Simulation summary

Calculations on a defect pair of C on the O site and Sc on the Hf site in monoclinic HfO2 (charge 0, spin 1/2, on the O site with 3 Hf at a mean 2.08 Å, about C1 symmetry, nucleus: O with 4 Hf at 2.16 to 2.24 Å, 2.64 Å from the atom with the most spin) with r2SCAN on HSE06 geometries (remark: in a test radical the isotropic part was over 25% off the all-electron value) yield a Fermi contact hyperfine coupling a_iso of ¹⁷O of -14.9 MHz and an anisotropic ¹⁷O hyperfine coupling constant b (A∥ = a + 2b) of -4.84 MHz.